MnV4S8 (F-43m, #216) by DFT (r2SCAN) -> magnetization M 0.8 Bohr magnetons per atom
RaGdMn2O5 (P4/mmm, #123) by r2SCAN+U -> magnetization M 0.8 Bohr magnetons per atom
Co2Ni2Ga (R-3m) by DFT (r2SCAN) -> magnetization M 0.0 Bohr magnetons per atom
Ti2Cu3Si (P6_3/mmc, #194) by DFT (r2SCAN) -> magnetization M 0.5 Bohr magnetons per atom
Ba4Ca5 (I4/mmm, #139) by DFT (r2SCAN) -> magnetization M 0.0 Bohr magnetons per atom
Nb3VGa2C2 (P3m1, #156) by DFT (r2SCAN) -> magnetization M 0.0 Bohr magnetons per atom
Sc2Co5GaB2 (P4/mbm, #127) by DFT (r2SCAN) -> magnetization M 0.0 Bohr magnetons per atom
Na2Ti2As2O (I4/mmm) by DFT (r2SCAN) -> magnetization M 0.0 Bohr magnetons per atom
LiTlFeCl5 (C2/c, #15) by r2SCAN+U+rVV10 -> magnetization M 0.0 Bohr magnetons per atom
C4H18Cl3GdN6O8 (C2/c, #15) by r2SCAN+rVV10 -> magnetization M 0.2 Bohr magnetons per atom
BaSr2CoO5 (I4/mcm) by r2SCAN+U -> magnetization M 0.0 Bohr magnetons per atom
TiV4Mn5 (P4/mmm, #123) by DFT (r2SCAN) -> magnetization M 0.2 Bohr magnetons per atom
Li2Ti3S6 (C2/m, #12) by DFT (r2SCAN) -> magnetization M 0.0 Bohr magnetons per atom
La3Ge (Pnma, #62) by DFT (r2SCAN) -> magnetization M 0.3 Bohr magnetons per atom
CrNi9In2 (P4/mmm, #123) by DFT (r2SCAN) -> magnetization M 0.0 Bohr magnetons per atom
MgOs2O6 (P4_2/mnm, #136) by DFT (r2SCAN) -> magnetization M 0.0 Bohr magnetons per atom
LaMnRu (Imma) by DFT (r2SCAN) -> magnetization M 0.0 Bohr magnetons per atom
MnCr2VO6 (P1, #1) by r2SCAN+U -> magnetization M 0.0 Bohr magnetons per atom
K4Ac3PaS8 (R-3m, #166) by r2SCAN+rVV10 -> magnetization M 0.0 Bohr magnetons per atom
PaPtBe (P6_3/mmc, #194) by DFT (r2SCAN) -> magnetization M 0.1 Bohr magnetons per atom
RbLiMn2Cl6 (C2/c, #15) by r2SCAN+U+rVV10 -> magnetization M 0.0 Bohr magnetons per atom
NaUGeO5 (C2/c) by r2SCAN+U -> magnetization M 0.0 Bohr magnetons per atom
Mn3PtO8 (R-3m, #166) by r2SCAN+U+rVV10 -> magnetization M 0.8 Bohr magnetons per atom
KLiPuCl5 (C2/c) by r2SCAN+rVV10 -> magnetization M 0.6 Bohr magnetons per atom